First-principles data

Ta2CoIrGe2 (space group Pmc21); DFT-PBEsol; formation energy: -0.5 eV per atom
Mn$_4$GaAl$_3$ (space group Pmmm, #47), neutral manganese-site vacancy (VMn) (next to 8 Al and 4 Mn), 32-atom supercell; PBEsol+DMFT; largest long-lived d-shell local moment in the paramagnetic state: 2.740 μB; highest instantaneous on-site magnetic moment of the d electrons: 3.098 μB
AuAg(11-20) surface (space group P-6m2, #187), d$_{slab}$ = 4.3 Å; PET-MAD-S 1.6 (machine-learned potential); E$_{surf}$: 1.1 J m⁻²
La$_3$IrAu (space group Cmcm, #63), neutral interstitial hydrogen (H$_\text{i}$), 30-atom supercell; HISS; density of states N(E) averaged over approximately E$_F$ ± 0.4 eV: 0.682 states/eV per atom
Sr$_2$Pd$_4$PAs$_3$ (space group P-4m2, #115), neutral palladium-on-arsenic antisite defect (PdAs) (4-fold site), 40-site supercell, all Δμ = 0 relative to the elemental phases; MS-B86bl (remark: doubtful: it includes the strain energy of another functional's geometry); formation energy: 1.2 eV
Fe$_5$Sn (space group P-3m1, #164); DFT-PBEsol; compression modulus: 170 GPa
open-framework Si (Si24) (space group Cmcm), Zn substituting for Si (site 1 of 3), 1 in 60; optB86b-vdW (remark: doubtful: it includes the strain energy of another functional's geometry); substitution energy E$_{sub}$: 1.9 eV
Ca$_2$RuAg$_3$O$_6$ (space group C2/m, #12), zinc incorporated on the silver sublattice (ZnAg) (3-fold site), 1/9 substitution; r2SCAN+D3(BJ) (remark: not the ground state); total spin magnetic moment of the cell: 8 μB; maximum spin magnetic moment on a single atom: 1.723 μB
Ti$_4$RuFe$_3$(110) surface (space group P4/mmm, #123), d$_{slab}$ = 10.4 Å; DFT-HSE06 (remark: doubtful: it includes the strain energy of another functional's geometry); E$_{surf}$: 3.2 J m⁻²
ScIn (space group P4/mmm, #123), hafnium incorporated on the scandium sublattice (HfSc), 1/16 substitution; DFT-r2SCAN; density of states N(E) averaged over approximately E$_F$ ± 0.4 eV: 0.800 states/eV per atom
Zr$_2$MoCu(110) surface (space group P4/mmm, #123), d$_{slab}$ = 9.4 Å; DFT-PBEsol; E$_{surf}$: 2.0 J m⁻²
Pt2MgGa2 (space group Cm); SG4 (remark: doubtful: it includes the strain energy of another functional's geometry); Pt$_2$Mg$_3$–Pt$_2$Ga$_3$ mixing energy (P-3m1 endmembers as reference): -55.62 meV per atom
magnesium pyrovanadate(110) surface (space group C2/m, #12), d$_{slab}$ = 15.1 Å; HISS (remark: doubtful: it includes the strain energy of another functional's geometry); E$_{surf}$: 0.6 J m⁻²
PtNi$_2$Ga (space group I-4m2, #119), neutral gallium-on-platinum antisite defect (GaPt), 32-atom supercell; DFT-HSE06; density of states N(E) averaged over approximately E$_F$ ± 0.4 eV: 0.559 states/eV per atom
TlInSe(100) surface (space group C2/m, #12), d$_{slab}$ = 10.8 Å; DFT-PBEsol; E$_{vac}$ − E$_F$: 3.6 eV
Ni$_9$HfTi$_8$ (space group P31m, #157); DFT-PBEsol; density of states N(E) averaged over approximately E$_F$ ± 0.4 eV: 1.190 states/eV per atom; NiTi–NiHf mixing energy (P31m endmembers as reference): 12.68 meV per atom
PtPd$_5$Ag$_4$ (space group P4/mmm, #123), nickel incorporated on the palladium sublattice (NiPd) (site 1 of 3), 1/20 substitution; DFT-r2SCAN; cell parameter a: 2.797 Å; cell length c: 20.11 Å; average of the 12 shortest interatomic distances from the doping site: 2.797 Å; per-atom volume change ΔV/V$_0$: -0.423 %
Bi4TeSeS (space group P2_1/m, #11); r2SCAN+rVV10 (remark: doubtful: it includes the strain energy of another functional's geometry); Bi$_4$Se$_2$S–Bi$_4$Te$_2$S mixing energy (R-3m endmembers as reference): 3.616 meV per atom
CrRh$_2$(10-10) surface (space group P-62m, #189), d$_{slab}$ = 18.4 Å; DFT-PBEsol; total magnetic moment per atom: 0.2 Bohr magnetons per atom
Co$_3$Ni$_5$ (space group P2/m, #10); DFT-PBEsol; average distance from Ni to its 12 nearest neighbors: 2.452 Å
Fr$_4$TeO$_5$ (space group I4, #79), tantalum incorporated on the tellurium sublattice (TaTe), 1/4 substitution; DFT-r2SCAN; total spin magnetic moment of the cell: 1 μB
Nb3IrPt2 (space group P4/mmm); OFR2; density of states N(E) averaged over approximately E$_F$ ± 0.2 eV: 0.674 states/eV per atom
CdHgSSe (space group Pm, #6), magnesium incorporated on the cadmium sublattice (MgCd) (site 1 of 2), 1/8 substitution; DFT-HSE06; calculated widest band gap in the vicinity of the Fermi level: 0.887 eV; calculated ε(lowest unoccupied) − ε(highest occupied): 0.887 eV
Cd$_3$ZnS$_2$Se$_2$(010) surface (space group Amm2, #38), d$_{slab}$ = 5.3 Å; DFT-r2SCAN; electron affinity: 3.6 eV